Computed values

crystal; space group; method; result
Ta₃Nb₆Mo; P2₁/m, #11; DFT (r2SCAN); "mean Bader charge (Ta) -0.10 e; mean Bader charge (Nb) 0.16 e; mean Bader charge (Mo) -0.68 e"
Rb₂Na₄Be₂O₅; P4₂/mnm, #136; DFT (r2SCAN); "mean Bader charge (Rb) 0.77 e; mean Bader charge (Na) 0.85 e; mean Bader charge (Be) 1.73 e; mean Bader charge (O) -1.68 e"
KTl3Br6; P21/c; r2SCAN+rVV10; "mean Bader charge (K) 0.84 e; mean Bader charge (Tl) 0.86 e; mean Bader charge (Br) -0.57 e"
Bi₂MgCrO₆; P-1, #2; r2SCAN+U; "mean Bader charge (Bi) 1.96 e; mean Bader charge (Mg) 1.76 e; mean Bader charge (Cr) 2.06 e; mean Bader charge (O) -1.29 e"